First-principles data

r²SCAN run on F-terminated Si(100)-(2×1) (one F per dimer atom), one impact of a neutral 5 eV F atom, normal incidence aimed 1.31 Å from one Si and 0.63 Å from another, these lying 2.5 Å and 3.9 Å below the top respectively, slab at 0 K (remark: not checked against measurements; one trajectory, not a mean) finished: lasting energy change (of the relaxed slab holding the F and whatever left it, at rest, over the untouched slab and the free projectile) = -2.13 eV